| Compound | Space group | Theory | Shortest La–neighbor distance in the first coordination shell [Å] | Longest La bond length in the first coordination shell [Å] |
|---|---|---|---|---|
| LaBrCl₂ | Pm | DFT (PBEsol) | 2.905 | 3.104 |
| LaScSi2O7 | C2 | DFT (PBEsol) | 2.330 | 2.590 |
| LaYTaNbO₈ | P2 | DFT (PBEsol) | 2.390 | 2.572 |
| LaY₅O₉ | Cm | DFT (PBE) | 2.316 | 2.823 |
| LaY₃O₆ | Cm | DFT (PBEsol) | 2.313 | 2.725 |
| La₄Y₂O₉ | C2/m | DFT (PBE) | 2.342 | 2.689 |
| BaLaBiCl₈ | C2 | DFT (PBEsol) | 2.837 | 2.887 |
| LaCuSTe | P21/c | r2SCAN meta-GGA | 2.881 | 3.663 |